Calculated properties

Task: estimate the MS-PBEl result for Os3O6Br5Cl (space group Fmm2, No. 42) (remark: doubtful: it includes the strain energy of another functional's geometry).
Answer: mixing enthalpy with respect to I4/mmm OsO2Cl2 and I4/mmm OsO2Br2 -0.095 meV/atom